DFT results

r²SCAN gives LiPd2Bi in Fm-3m, no. 225 a B0 of 96 GPa.